We ran SCAN+rVV10 on a (001)-oriented surface of RbTlAu$_2$I$_4$ in I222 (4.3 Å thick layer) (remark: doubtful: the result may owe much to the strain of another method's geometry) and found that its calculated band gap E$_g$ is 3.36 eV.